Simulation summary

- OH-covered Cu2O(100) (5.6 bridging OH per nm²), a model for native Cu oxide, reaction C6H11* + H2 → C6H12 + H* at a full inhibitor layer of 3-hexyne (bound by hexyne + H* → C6H11*; 2.8 per nm²), 1.43 nm² supercell: r2SCAN+rVV10 (remark: this method missed its lab check on layers' densities and losses) overall reaction energy, separated reactants to separated products -0.18 eV
- cyclo[CH(SiCl2)CHCHCHCH]* ⟶ cyclo[CH(SiCl)CHCHCHCH]* + Cl* on TaSi2(10-12) with Si termination: RPBE//rev-vdW-DF2 (remark: not checked against measurements) ΔE of reaction with adsorbates at infinite separation -0.23 eV
- bond scission of adsorbed CCHCHCCCH2CC that gives CCHCHCCCHCC* and H* on iridium (211): optB88-vdW//rev-vdW-DF2 (remark: not checked against measurements) ΔE of reaction with adsorbates at infinite separation 0.15 eV
- non-crystalline Al2O3 with 7.2 surface OH groups per square nanometer, reaction [C8H17S]* + MoCl5 → Cl* + [C8H17S]MoCl4 at a full inhibitor layer of 1-octanethiol (bound by OctSH + OH* → C8H17S* + H2O; 4.5 per nm²), less one molecule per cell,, 1.11 nm² supercell: r2SCAN+rVV10 (remark: not checked against measurements; one patch of a glass that a learned potential made; the slab has a lower form) overall reaction energy, separated reactants to separated products -0.29 eV
- reaction cyclo[CH2CH2CH2CH2CHCH]* → cyclo[CH2CH2CH2CHCHCH]* + H* on Si-terminated TiSi(210) (axes b < c < a): rev-vdW-DF2 (remark: not checked against measurements) ΔE of reaction with adsorbates at infinite separation 0.21 eV
- reaction CO* → C* + O* on Si-terminated CoSi2(111): optB88-vdW//rev-vdW-DF2 (remark: not checked against measurements; the surface itself rearranges) ΔE of reaction with adsorbates at infinite separation 1.40 eV
- surface reaction Rh(C2H5)Cl2(ads) + H(ads) → RhCl2(ads) + C2H6(ads) on Rh(111): optB88-vdW//rev-vdW-DF2 (remark: this method puts whole depositions too far uphill) ΔE of reaction with adsorbates at infinite separation -0.15 eV
- clean (11-20)-oriented GaN surface, reaction Mg(C5H5)2(g) → MgC5H5* + C5H5* (dissociative adsorption; MgC5H5 goes to the Ga atom and C5H5 to the N atom) at two top atoms that surface each other across a trough (bare Ga and bare N), 1.14 nm² surface cell: HSE06-D3(BJ)//r2SCAN+rVV10 (remark: not checked against measurements; one fragment hasn't reached its own site) E(product) − E(separated reactants) -0.97 eV